[r2SCAN meta-GGA] Al3CuLa3Si2 (P31m, trigonal), Sb_Si, 1 out of 6: substitution energy = -0.61 eV
[r2SCAN meta-GGA] ordered TaAs0.4P0.6 (P-6m2, hexagonal), Al_As, 1 out of 6: substitution energy = 2.92 eV
[r2SCAN+SOC] Mg3CdO4 (Cmmm), In substituting for Cd, 1 in 4: substitution energy = 1.14 eV
[HSE06 hybrid DFT] orthorhombic CaTiO3 (Pnma), Ba substituting for Ca, 1 in 8 (remark: doubtful: it includes the strain energy of another functional's geometry): substitution energy = 0.96 eV